GGA-PBE gives a sheet of InGaSe2 (remark: doubtful) an ionization potential of 5.61 eV. HSE06@PBE gives a sheet of HfS2 an ionization potential of 6.98 eV. HSE06 hybrid DFT gives a sheet of InNbN2Br2 (remark: doubtful) an ionization potential of 6.62 eV. GGA-PBEsol gives a sheet of MoO3 an ionization potential of 8.49 eV. DFT-LDA gives a sheet of ScGeBiTe4 (remark: doubtful) an ionization potential of 5.95 eV. DFT-LDA predicts that a sheet of SnSeS (biaxially strained in plane by +0.75%) has an ionization potential of 6.37 eV. r²SCAN+rVV10 predicts that a sheet of WSTe (remark: doubtful) has an ionization potential of 4.46 eV. SCAN predicts that a sheet of Hf2TiS5Se has an ionization potential of 6.25 eV. GGA-PBE gives a sheet of AlB3N2P2 an ionization potential of 5.26 eV. GGA-PBEsol gives a sheet of PbZrBr6 (biaxially strained in plane by -1.5%) an ionization potential of 6.87 eV. DFT-LDA gives a sheet of GeSe (+1.2% uniaxial strain along a shortest lattice vector) an ionization potential of 4.72 eV. PBE0@PBE predicts that a sheet of Sb2STe2 (biaxially strained in plane by -2.4%) has an ionization potential of 5.69 eV.